First-principles data

1. Hg2Mg4SeTe5 (P3m1), +1.6% [11-20] uniaxial strain, lateral dimensions fixed: r2SCANh calculated VBM–CBM gap 0.72 eV
2. CaLaPdZn2 (Imm2): SevenNet-l3i5 (machine-learned potential) mean atomic volume 23.1 Å3/atom
3. VW2 (C2/m): AM05 electronic density of states near the Fermi level (within about 0.2 eV) 0.518 states/eV per atom
4. sodium bismuth fluoride (I41/amd): HSE12s wavenumber of the lowest-lying optical phonon at the Brillouin zone centre (negative if imaginary) -47.29 cm⁻¹
5. KAgTe (P4/nmm): PET-OMAD-S (machine-learned potential) (remark: without LO-TO splitting) highest-frequency Γ mode without LO–TO splitting 134 cm⁻¹
6. Hf3BN (R3m): GGA-PBEsol (remark: doubtful: the average over energy may be far from the value at the Fermi level itself, and can even change the other way) electronic density of states near the Fermi level (within about 0.2 eV) 0.618 states/eV per atom
7. K3NaAg2Te3 (Amm2): r2SCAN+D4 effective mass of electrons 0.12 m0
8. Heusler FeCo2Ge (Fm-3m), uniaxial strain ε = -1.2% along [110]: HSE mean atomic volume 11.6 Å3/atom
9. K2HgTe2 (I4/mmm): HSEsol calculated minimum vertical band gap 2.279 eV, median optical excitation energy 5.174 eV
10. Mg3Nd (Fm-3m): r²SCAN wavenumber of the lowest-lying optical phonon at the Brillouin zone centre (negative if imaginary) 164.0 cm⁻¹
11. HfSSe (P3m1), under biaxial strain of +2% in the (0001) plane: rVV10 mean atomic volume 24.9 Å3/atom
12. tetragonal silver gallium sulfide, +2.4% [110] uniaxial strain, lateral dimensions fixed: GGA-PBEsol calculated VBM–CBM gap 0.87 eV; vs experimental value: unstrained AgGaS2 (I-42d): band gap 2.6 eV
13. SrNiAgGa (R3m): MACE-MPA-0 (machine-learned potential) (remark: without LO-TO splitting) highest-frequency Γ mode without LO–TO splitting 176 cm⁻¹
14. Hg2TeSe (Pmn21): HSE06+D3(BJ) mixing energy relative to HgSe and HgTe in the Pnma structure 11.27 meV atom⁻¹
15. TiNbWN3 (Cm): PET-OMAD-S (machine-learned potential) wavenumber of the lowest-lying optical phonon at the Brillouin zone centre (negative if imaginary) 203.6 cm⁻¹
16. BaSrSeSO8 (P3m1): PBE0 calculated VBM–CBM gap 6.98 eV